{"compound": "NbAs", "space_group": "I4₁md", "system": "suspended 1.29 nm diameter [110]-oriented nanowire, 36-atom Nb₁₈As₁₈ repeat unit", "method": "PBEsol on rescaled r²SCAN geometries", "remark": "not checked against measurements; partly reconstructed from the ideal cut", "excess energy over the bulk crystal (0 K) [eV/atom]": 0.549, "excess energy per nominal surface area (0 K) [J/m²]": 1.62}
{"compound": "excess Cu atom in non-crystalline LaAlO₃", "system": "net charge -1, Fermi energy at midgap, cell average over ground-state sites", "method": "HSE06 on r²SCAN geometries", "remark": "not checked against measurements; a learned potential made the glass", "solution energy (against a free Cu atom) [eV]": 0.42}
{"compound": "the reaction SiCl2N(C(CH3)(NCH3))(CH3)* → SiClN(C(CH3)(NCH3))(CH3)* + Cl* on Ru/Si-terminated CsCl-type RuSi(110)", "method": "harmonic transition-state theory on optB88-vdW//rev-vdW-DF2", "remark": "the same calculation in rev-vdW-DF2 missed its lab check on barriers", "log10 of the forward rate constant in s⁻¹ (200 °C)": 1.5, "log10 of the forward rate constant in s⁻¹ (300 °C)": 3.3, "log10 of the forward rate constant in s⁻¹ (400 °C)": 4.5, "log10 of the backward rate constant in s⁻¹ (300 °C, per site at unit coverages)": 5.7}
{"compound": "Re(0001) at a terrace loading of 1.0 F/nm²", "system": "etch step *ReF4 + *F → ReF5(g) (the Re is an adatom, and takes F from the terrace), 1.05 nm² slab cell", "method": "r²SCAN+rVV10", "remark": "not checked against measurements", "reaction energy (to the adsorbed products, before desorption) [eV]": 0.60, "reaction energy (to the adsorbed product in its lowest form found) [eV]": 0.23}
{"compound": "surface decomposition of SiF₃I* to SiF₃* + I* on the Si termination of TaSi₂(101̄2)", "method": "harmonic transition-state theory on RPBE//rev-vdW-DF2", "remark": "the reactant is unbound in this method, so this means little", "log10 of the forward rate constant in s⁻¹ (200 °C)": 6.7, "log10 of the forward rate constant in s⁻¹ (300 °C)": 7.7, "log10 of the forward rate constant in s⁻¹ (400 °C)": 8.4}
{"compound": "Si(100)-(2×1)-H phase with all dimers doubly occupied as H–Si–Si–H", "system": "band of the Si-H stretch of SiH bonded to three Si (one mode per cell) at the reacting site before the step Si-H* + HfCl4 → Si-Cl* + HfHCl3, 1.2 nm² per periodic cell", "method": "rev-vdW-DF2", "harmonic wavenumber [cm-1]": 2081}
{"compound": "chlorine incorporated in place of oxygen in a low-density amorphous InGaZnO₄ network (mass density 4.75 g/cm³)", "system": "O site with d(O–Ga) = 1.81 Å and d(O–In) = 2.05, 2.21 Å in the defect-free cell, ε_F at CBM, μ = ½E(Cl₂) and ½E(O₂)", "method": "HSE06 (relaxed in HSE06)", "remark": "a learned potential made the glass; not checked against measurements; one site in one model; may include the glass's own relaxation; the ion has left its site, so it's more like an interstitial near a neutral vacancy", "formation energy (charge -1) [eV]": 1.03}
{"compound": "O in place of one Si atom 0.6 Å below the Si-terminated hexagonal MoSi2(10-11) surface", "system": "O relaxes off the site", "method": "RPBE on rescaled rev-vdW-DF2 geometries", "remark": "the same calculation in rev-vdW-DF2 missed its lab check on pure metals; metastable, as the impurity lies lower away from the site", "substitution energy (O taken from gaseous H2O minus H2, Si returned to solid Si) [eV]": 0.82, "segregation energy (from the like site 4.5 Å deep, negative if this site is favored) [eV]": -2.62}
{"compound": "gaseous SiMe3(vinyl)", "system": "name: vinyltrimethylsilane", "method": "ωB97M-V//ωB97X-D3(BJ)", "change in the cation's energy on relaxing from the neutral's geometry [eV]": -0.54}
{"compound": "gas-phase reaction Ir(acac)(cod) → Ir(acac) + cod", "system": "acac: acetylacetonato, cod: 1,5-cyclooctadiene", "method": "a collision-limit estimate on r²SCAN-D4//PBE0-D3(BJ)", "remark": "not checked against measurements", "log10 of an upper bound on the high-pressure rate constant in s⁻¹ (200 °C)": -33.7, "log10 of an upper bound on the high-pressure rate constant in s⁻¹ (300 °C)": -24.2, "log10 of an upper bound on the high-pressure rate constant in s⁻¹ (400 °C)": -17.5}
{"compound": "NiSi", "space_group": "Pnma", "system": "Si migration by the vacancy mechanism, self-diffusion, axes b < a < c", "method": "r2SCAN", "relaxation volume (in the lowest state) [Å³]": -5.1, "relaxation volume (at the transition state) [Å³]": -0.1}
{"compound": "bare W(110) surface", "system": "bis(cyclopentadienyl)dimethylhafnium adsorbed on a full inhibitor layer of trimethoxy(propyl)silane (bound by Si(nPr)(OMe)3 → SiC5H13O2* + CH2O* + ½ H2; 2.0 per nm²), less one molecule per cell,, cell footprint 1.48 nm², gas pressure set to 10 Pa", "method": "transition-state theory on r²SCAN+rVV10", "remark": "not checked against measurements; the reference layer relaxed to a lower form; with estimated vibrations", "log10 of the equilibrium fractional coverage by the intact molecule, ignoring reactions (250 °C)": 0.0}
{"compound": "β-Si₃N₄", "system": "point defect Cr_Si, charge -2, spin 2, about Cs symmetry, nucleus: Cr with 4 N at 1.94 to 2.00 Å, part of the defect and with the most spin", "method": "DD-PBE0 on HSE06 geometries", "remark": "transition-metal guests' couplings missed their lab check; the orbital term is left out, and may be large", "isotropic ⁵³Cr hyperfine coupling a [MHz]": 23.1, "axial ⁵³Cr hyperfine coupling b (A∥ = a + 2b) [MHz]": 5.19}
{"compound": "Si₄O₅N₂ on a Si(001) substrate", "system": "Si dangling bond (backed by three Si, a model of the Pb1 centre) with added F near the interface, d_int = 1.1 Å (in Si, from interface #2)", "method": "HSE06", "remark": "one site in one model; the site was built around H, so may be tight; a lower structure may be missing; not checked against measurements", "binding energy (positive if bound) relative to interstitial F 5.3 Å into the Si (Fermi level at the VBM of Si) [eV]": 1.79, "binding energy (positive if bound) relative to interstitial F 5.3 Å into the Si (Fermi level at mid-gap of Si) [eV]": 2.48, "binding energy (positive if bound) relative to interstitial F 5.3 Å into the Si (Fermi level at the CBM of Si) [eV]": 2.62}
{"compound": "Nb at a Σ = 7 (321)[1̄11] symmetric tilt boundary in BCC Mo", "system": "0.93 nm² per solute atom", "method": "r2SCAN", "remark": "not checked against measurements", "free-surface segregation energy from a substitutional site in bulk Mo (negative if bound) (solute at its most stable site on either fracture surface) [eV]": -0.14}
{"compound": "amorphous InGaZnO_x (In/Ga/Zn molar ratio 1/1/4)", "system": "O atom (neighbours Ga at 1.92 Å (which has 4 O), Zn at 1.98 Å (3 O), In at 2.13 Å (5 O); 2.26 Å from the defect) at an O vacancy holding one H (charge 0; as H on metal; the missing O was bonded to 2 Ga and 2 Zn; nearest metals Zn at 1.4 Å, Ga at 1.9 Å, Ga at 2.3 Å, Zn at 2.6 Å and Zn at 3.0 Å)", "method": "HSE06 on r²SCAN geometries", "remark": "not checked against measurements; a learned potential made the glass; this form is never the stable one in HSE06", "isotropic ¹⁷O hyperfine coupling [MHz]": -11.3, "principal ¹⁷O hyperfine value (smallest in size) [MHz]": 0.5, "principal ¹⁷O hyperfine value (middle in size) [MHz]": 1.3, "principal ¹⁷O hyperfine value (largest in size) [MHz]": -35.8}
{"compound": "free-standing (001) slab of polar orthorhombic (Pca21) HfO₂ with 2 cation layers", "system": "polar axis: c, substitution: O → 2 F, substitutions per face per cell: 2, cell area: 26 Å², face labels: by as-cut polarization", "method": "r²SCAN+rVV10", "remark": "not checked against measurements; the film left that phase as it relaxed, and what it became depends on the search", "mean cation Bader charge in cation layer 1 (counted from the polarization's positive face) [e]": 2.76, "mean cation Bader charge in cation layer 2 (counted from the polarization's positive face) [e]": 2.76}
{"compound": "polar orthorhombic (Pca21) ZrO2 with Sr on 3.12% of the cation sites and compensating vacancies on 1.56% of the O sites", "system": "(111) film at 0% biaxial strain, one quasi-random Zr31SrO63 cell, uniform polarization reversal through the tetragonal structure", "method": "r²SCAN+rVV10", "remark": "this method missed its lab check; real films switch at far lower fields", "intrinsic coercive field from the path's steepest slope (forward) [MV/cm]": 8.5, "intrinsic coercive field from the path's steepest slope (backward) [MV/cm]": 4.9}
{"compound": "a shorted capacitor of polar (Pca21) Hf0.5Zr0.5O2 (001) between W(110) electrodes", "system": "8 cation planes thick, ordered alloy, bcc W strained to fit the film, abrupt single-domain model, polarization counted from cubic fluorite, with 1/2 O removed and 1/2 F added for each outermost cation at its top interface, polarized toward the top interface, at the interface that the polarization points toward", "method": "r²SCAN+rVV10", "remark": "not checked against measurements", "areal density of contacts from the film's O to the electrode's W [per nm²]": 3.8, "shortest length of contacts from the film's O to the electrode's W [Å]": 2.04, "mean length of contacts from the film's O to the electrode's W [Å]": 2.09, "areal density of contacts from the film's F to the electrode's W [per nm²]": 3.8, "shortest length of contacts from the film's F to the electrode's W [Å]": 2.20, "mean length of contacts from the film's F to the electrode's W [Å]": 2.42}
{"compound": "initially bare (110) surface of rutile TiO₂ after exchanging 1.7 oxygen atoms per square nanometer for 2 bromine atoms apiece", "system": "reaction O(surface) + 2 HBr(g) → 2 Br(surface) + H2O(g), 1.15 nm² slab cell", "method": "r²SCAN+rVV10", "remark": "not checked against measurements; a rebuilt layer, which a real surface needn't reach; sensitive to the slab's thickness", "mean reaction energy (from zero up to this coverage) [eV]": -1.27, "mean reaction energy (from 0.9 per nm² up to this coverage) [eV]": -1.18}
{"compound": "CdTe", "method": "r2SCAN", "on-site force constant of Cd (in any direction) [eV/Å²]": 4.5}
{"compound": "the reaction Me-amd* + H2O* → HMe-amd* + OH* on Ru(0001)", "system": "HMe-amd: N,N'-dimethylacetamidine, Me-amd: N,N'-dimethylacetamidinate", "method": "harmonic transition-state theory on RPBE//rev-vdW-DF2", "log10 of the forward rate constant in s⁻¹ (200 °C, per site at unit coverages)": 6.6, "log10 of the forward rate constant in s⁻¹ (300 °C, per site at unit coverages)": 7.2, "log10 of the forward rate constant in s⁻¹ (400 °C, per site at unit coverages)": 7.7, "log10 of the backward rate constant in s⁻¹ (300 °C, per site at unit coverages)": 11.0}
{"compound": "the aqueous cleavage of the Si-Si bond of SiH2-SiH2 in the ring SiH2(SiH2)4 (a cluster model of amorphous silicon) by F⁻", "system": "3 further explicit waters, etchant at 1 mol/L, an alternative to the lowest path found, associative path", "method": "DLPNO-CCSD(T)/CBS//B3LYP-D4 plus ωB97M-V/SMD solvation", "remark": "this method missed its lab check; rough, as a constrained structure stands in for a saddle", "Gibbs energy barrier at 25 °C (largest rise from the reactants or any minimum reached first) [kJ/mol]": 96.2}
{"compound": "surface reaction SiBr₂N(CH₃)₂(a) → N(CH₃)₂(a) + SiBr₂(a) on ZrSi₂(021) terminated by Si (cell with c < a < b)", "method": "optB88-vdW//rev-vdW-DF2", "remark": "not checked against measurements", "reaction energy (each species adsorbed separately) [eV]": -0.50}